* Ir4 Sc1 Zn1 Zr2 (space group R-3m): r2SCAN meta-GGA n(Sc 3d) per atom summed over filled states 1.8, centre of gravity of the occupied Sc 3d states with respect to the Fermi energy -3.46 eV, n(Zr 4d) per atom summed over filled states 3.0, centre of gravity of the occupied Zr 4d states with respect to the Fermi energy -3.68 eV, n(Ir 5d) per atom summed over filled states 8.1, centre of gravity of the occupied Ir 5d states with respect to the Fermi energy -3.41 eV
* Y2AgF7 (space group R-3m): r2SCAN with spin–orbit coupling hole-band spin splitting 0.00 meV, valence-band spin-splitting coefficient α 0.00 eV Å, spin splitting ΔCB 0.00 meV, linear spin-splitting coefficient of the conduction band 0.00 eV Å
* matlockite-type CeOBr: r2SCAN+rVV10 magnetisation μ0M 0.19 T
* La4Y5 (space group I4/mmm): r2SCAN meta-GGA heat of formation 0.04 eV atom⁻¹
* Mn1 Ru1 V6 (space group Amm2): r2SCAN meta-GGA heat of formation -0.20 eV atom⁻¹
* Fe4 O12 Sr1 Y3 (space group Pm): r2SCAN+U (remark: metallic, and in good metals electrons carry most of the heat) Pugh's ductility index (B/G) 2.19, longitudinal wave speed cL 7.22 km s⁻¹, shear sound velocity 3.84 km s⁻¹, mean sound velocity vm 4.30 km s⁻¹, T_Debye 569 K, minimum lattice contribution to the thermal conductivity 1.6 W m-1 K-1
* CdBiSb (space group P1): r2SCAN+rVV10 shortest Sb–Sb bond length 2.86 Å, dNN(Cd–Sb) 2.93 Å, shortest Bi–Bi bond length 3.07 Å
* Cr1 Fe1 O6 Y2 (space group P2_1/c): r2SCAN+U electron effective mass at 19° from the normal to the ab plane 2.6 m0, electron m* (∥ b) 3.8 m0, electron effective mass at 19° from the a axis 5.5 m0
* In2 Se5 Zn2 (space group R3m): r2SCAN+rVV10 CBM effective mass 0.09 m0
* Cl8 Li1 Tl1 Y2 (space group P2/m): r2SCAN with spin–orbit coupling hole-band spin splitting 0.00 meV, valence-band spin-splitting coefficient α 0.00 eV Å, spin splitting ΔCB 0.00 meV, linear spin-splitting coefficient of the conduction band 0.00 eV Å
* O6 Os1 Pb2 (space group P2_1/c): r2SCAN meta-GGA imaginary part of the interband dielectric function at 3 eV 7.6, imaginary part of the interband dielectric function at 5 eV 2.8
* At1 Gd1 Se1 (space group Pmmn): HSE06 hybrid DFT calculated bandgap 2.80 eV
* Rb1 Se2 Tl1 (space group I4/mcm): r2SCAN+rVV10 principal EFG component Vzz at the Se site -30.8 ×10²¹ V/m², Se-site field-gradient asymmetry parameter 0.38
* iridium trioxide (space group P6_322): r2SCAN meta-GGA atomic volume 10.5 Å3/atom
* Na2 S4 Sn1 Te1 (space group I-4): r2SCAN+rVV10 atomic volume 24.2 Å3/atom
* Co4 Ir3 (space group I4/mmm): r2SCAN meta-GGA largest sphere-integrated spin magnetic moment 2.13 μ_B